DFT results

[optB88-vdW] intermetallic TaNbW₂ [C2/m], C2/m order with 67% unlike pairs: density of states N(E) averaged over approximately EF ± 0.4 eV = 0.701 states/eV per atom, configurational energy relative to the ordered C2/m structure containing 44% unlike pairs = 0.878 meV per atom
[GGA-PBE] tantalum niobium phosphide (TaNbP₂) [P6̄]: density of states N(E) averaged over approximately EF ± 0.4 eV = 0.391 states/eV per atom
[GGA-PBEsol] tin copper oxide (Sn₂CuO₃) [P4/nmm]: density of states N(E) averaged over approximately EF ± 0.4 eV = 0.212 states/eV per atom
[GGA-PBEsol] zirconium aluminum carbide (Zr₃Al₃C₅) [P6₃/mmc], -4.5% biaxial strain in the (10-10) plane: density of states N(E) averaged over approximately EF ± 0.4 eV = 0.100 states/eV per atom, strain-induced change in total energy = 75.12 meV per atom, average in-plane stress (tensile positive) = -23.46 GPa
[TPSS] W2MoS9 [Cmmm], at 2 GPa: density of states N(E) averaged over approximately EF ± 0.4 eV = 0.590 states/eV per atom
[GGA-PBE] intermetallic MnFe₂CoNi₈ [Pmm2], -1.2% uniaxial strain along [010]: density of states N(E) averaged over approximately EF ± 0.4 eV = 0.847 states/eV per atom, near-EF spin polarization = -38.35 %, maximum spin magnetic moment on a single atom = 3.281 μB, strain-induced change in total energy = 0.921 meV per atom, tension-positive uniaxial stress = -2.056 GPa
[GGA-PBEsol] Fe3PtNi8 [Pmmm]: density of states N(E) averaged over approximately EF ± 0.4 eV = 0.904 states/eV per atom, near-EF spin polarization = -55.44 %, maximum spin magnetic moment on a single atom = 2.895 μB
[GFN1-xTB (tight binding)] Ge₆Si₅C [P3m1], -0.8% biaxial strain in the (11-20) plane: density of states N(E) averaged over approximately EF ± 0.4 eV = 0.148 states/eV per atom
[r²SCAN] Co3Ni4Sn4 [P3m1]: density of states N(E) averaged over approximately EF ± 0.4 eV = 0.667 states/eV per atom, near-EF spin polarization = -40.92 %, maximum spin magnetic moment on a single atom = 1.423 μB
[rVV10] TiZr₃Se₄Te₄ [P3m1]: density of states N(E) averaged over approximately EF ± 0.4 eV = 0.325 states/eV per atom
[GGA-PBE] intermetallic FePt₂Ni₉ [P4/mmm]: density of states N(E) averaged over approximately EF ± 0.4 eV = 1.212 states/eV per atom, near-EF spin polarization = -54.45 %, maximum spin magnetic moment on a single atom = 2.809 μB
[GGA-PBE] In₄Al₂N₃Sb₃ [Cm] (remark: doubtful): density of states N(E) averaged over approximately EF ± 0.4 eV = 0.250 states/eV per atom
[GGA-PBEsol] tungsten iridium oxide (WIr₃O₈) [R3̄], +2.4% biaxial strain in the (0001) plane: density of states N(E) averaged over approximately EF ± 0.4 eV = 0.255 states/eV per atom, strain-induced change in total energy = 12.16 meV per atom, average in-plane stress (tensile positive) = 4.558 GPa
[GFN1-xTB (tight binding)] zirconium tungsten molybdenum sulfide (ZrWMo₂S₈) [Pmm2], +2% uniaxial strain along [100], other dimensions held (remark: doubtful: it relaxed to a cell whose proportions differ from the given one's by over 8%): density of states N(E) averaged over approximately EF ± 0.4 eV = 0.337 states/eV per atom, strain-induced change in total energy = 3.215 meV per atom, tension-positive uniaxial stress = 2.665 GPa
[GGA-PBEsol] CdCoO3 [P4/mmm], started as P4/mbm: density of states N(E) averaged over approximately EF ± 0.4 eV = 0.593 states/eV per atom, near-EF spin polarization = -64.21 %, maximum spin magnetic moment on a single atom = 1.614 μB, relative total energy (P4/mmm phase taken as zero) = -0.37 meV per atom
[r²SCAN] Ta3AlC2 [P63/mmc], -2.4% biaxial strain in the (10-10) plane: density of states N(E) averaged over approximately EF ± 0.4 eV = 0.176 states/eV per atom, strain-induced change in total energy = 24.79 meV per atom, average in-plane stress (tensile positive) = -12.82 GPa